First-principles data

Task: estimate the GGA-PBEsol result for scandium nickel antimonide (Sc2NiSb) (Amm2) (constrained to the Sc2NiAs lattice).
Answer: lowest zone-center optical phonon frequency (negative if imaginary) 109.5 1/cm

Task: estimate the BLYP+D3(BJ) result for cubic perovskite YbCsCl3.
Answer: lowest zone-center optical phonon frequency (negative if imaginary) 48.12 1/cm and Δn (ne − no) 0.000

Task: estimate the GGA-PBEsol result for double perovskite TaAlSr2O6 (Fm-3m) (under an applied pressure of 8 GPa).
Answer: lowest zone-center optical phonon frequency (negative if imaginary) -56.71 1/cm

Task: estimate the GGA-PBEsol result for TaSi3CGe3 (Pmm2).
Answer: lowest zone-center optical phonon frequency (negative if imaginary) -48.83 1/cm

Q: What does GGA-PBEsol give for yttrium gallium aluminum nitride (YGa4AlN6) (P3m1)?
A: The lowest zone-center optical phonon frequency (negative if imaginary) is 34.39 1/cm, the mean high-frequency relative permittivity is 6.253, the isotropically averaged refractive index n(λ → ∞) is 2.501 and the Δn (ne − no) is -0.076.

Q: What does r²SCAN give for Ag2CdGeSe2Te2 (Fmm2)?
A: The lowest zone-center optical phonon frequency (negative if imaginary) is 22.14 1/cm, the directionally averaged lattice thermal conductivity κL at room temperature is 0.739 W m⁻¹ K⁻¹ and the orientation-averaged phonon thermal conductivity at room temperature for isotopically pure material is 0.743 W m⁻¹ K⁻¹.

Task: estimate the MACE-MPA-0 (machine-learned potential) result for CuAl2-type In2Cu (I4/mcm) (+3% shear strain between [001] and [100]).
Answer: lowest zone-center optical phonon frequency (negative if imaginary) 60.72 1/cm

Task: estimate the GGA-PBEsol result for Ni5Al (Cmmm) (-1.5% uniaxial strain along [001]).
Answer: lowest zone-center optical phonon frequency (negative if imaginary) 184.8 1/cm

Task: estimate the GGA-PBEsol result for In5As3SO2 (Pmm2) (-0.8% uniaxial strain along [100]).
Answer: lowest zone-center optical phonon frequency (negative if imaginary) -30.53 1/cm

Task: estimate the EAM (force field) result for Fe4Pd5 intermetallic (I4/mmm).
Answer: lowest zone-center optical phonon frequency (negative if imaginary) 90.60 1/cm

Q: What does EAM (force field) give for L10 NiFe (P4/mmm)?
A: The lowest zone-center optical phonon frequency (negative if imaginary) is 199.9 1/cm.

Task: estimate the r²SCAN result for TiIrRhIn (I-4m2) (+1% biaxial strain in the (001) plane).
Answer: lowest zone-center optical phonon frequency (negative if imaginary) 135.3 1/cm

Task: estimate the GGA-PBEsol result for Mo4SnGeC2 (P-6m2).
Answer: lowest zone-center optical phonon frequency (negative if imaginary) 66.01 1/cm, ρph(300 K) in the ab plane 31.59 μΩ·cm, phonon-limited electrical resistivity ρc at room temperature 73.55 μΩ·cm, e-ph coupling constant 0.751 and electronic mean free path at room temperature 2.795 nm

Q: What does r²SCAN give for CdP2 (Pna21) (+2.4% biaxial strain in the (001) plane)?
A: The lowest zone-center optical phonon frequency (negative if imaginary) is 56.88 1/cm.

Q: What does HISS give for NbAu4 intermetallic (I4/m)?
A: The lowest zone-center optical phonon frequency (negative if imaginary) is 85.60 1/cm.

Q: What does PET-OMat-S (machine-learned potential) give for magnesium lanthanum cobalt phosphide (MgLaCo2P2) (P-3m1)?
A: The lowest zone-center optical phonon frequency (negative if imaginary) is 105.5 1/cm.